hybrid DFT (HSE06) gives KGdFeO3 (Cmcm, orthorhombic) a maximum absolute site-projected moment within Gd spheres of 6.87 Bohr magnetons, a maximum absolute site-projected moment within Fe spheres of 3.14 Bohr magnetons and a maximum absolute site-projected moment within O spheres of 0.14 Bohr magnetons.

hybrid DFT (HSE06) predicts that Mg3CoO4 (Cmmm, orthorhombic) has a maximum absolute site-projected moment within Co spheres of 2.63 Bohr magnetons.

hybrid DFT (HSE06) predicts that TlPbMnBr5 (C2/c, monoclinic) has a maximum absolute site-projected moment within Mn spheres of 4.43 Bohr magnetons.

hybrid DFT (HSE06) gives Mg6MnCrO8 (P4/mmm, tetragonal) a maximum absolute site-projected moment within Mn spheres of 4.21 Bohr magnetons and a maximum absolute site-projected moment within Cr spheres of 3.17 Bohr magnetons.

hybrid DFT (HSE06) gives NaCeCl4 (P-1, triclinic) a maximum absolute site-projected moment within Ce spheres of 0.97 Bohr magnetons.

hybrid DFT (HSE06) gives Yb3H8 (P-31m, trigonal) a maximum absolute site-projected moment within Yb spheres of 0.97 Bohr magnetons.

hybrid DFT (HSE06) predicts that PbNi3(P2O7)2 (P21/c) has a maximum absolute site-projected moment within Ni spheres of 1.75 Bohr magnetons.

hybrid DFT (HSE06) gives Ba2YBi2 (Ibam, orthorhombic) a maximum absolute site-projected moment within Y spheres of 0.34 Bohr magnetons.

hybrid DFT (HSE06) predicts that SrNiReO6 (C2, monoclinic) has a maximum absolute site-projected moment within Ni spheres of 0.89 Bohr magnetons.

hybrid DFT (HSE06) predicts that RaCo3V2O8(OH)2 (R-3m, rhombohedral) has a maximum absolute site-projected moment within Co spheres of 2.57 Bohr magnetons.

hybrid DFT (HSE06) predicts that CsMnMo2O8 (C2/m) has a maximum absolute site-projected moment within Mn spheres of 3.33 Bohr magnetons.

hybrid DFT (HSE06) predicts that BaMo(AsO4)2 (P-3, trigonal) has a maximum absolute site-projected moment within Mo spheres of 1.13 Bohr magnetons.